DFT results

gaseous NbI3; ωB97M(2)//PBE0-D3(BJ); energy of the broken-symmetry singlet relative to the triplet 25.6 kJ/mol
gaseous Ru(iPr-amd)2, iPr-amd: N,N'-diisopropylacetamidinato; PBE0-D3(BJ); energy of the broken-symmetry singlet relative to the triplet 34.0 kJ/mol
gaseous Ni(EtCp)2; ωB97M(2)//PBE0-D3(BJ); energy of the broken-symmetry singlet relative to the triplet 23.2 kJ/mol
gaseous NiBr2; ωB97M(2)//PBE0-D3(BJ); energy of the broken-symmetry singlet relative to the triplet 46.2 kJ/mol
gaseous PdCl2; r2SCAN-D4//PBE0-D3(BJ) (remark: spin-orbit coupling is treated only roughly; the program warned about an electronic state); energy of the broken-symmetry singlet relative to the triplet 15.1 kJ/mol
gaseous NiCl2(OH2); ωB97M(2)//PBE0-D3(BJ); energy of the broken-symmetry singlet relative to the triplet 48.0 kJ/mol
gaseous WBr4; PBE0-D3(BJ); energy of the broken-symmetry singlet relative to the triplet 31.2 kJ/mol
gaseous NiCl2(C2H4); ωB97M-V//PBE0-D3(BJ); energy of the broken-symmetry singlet relative to the triplet 44.6 kJ/mol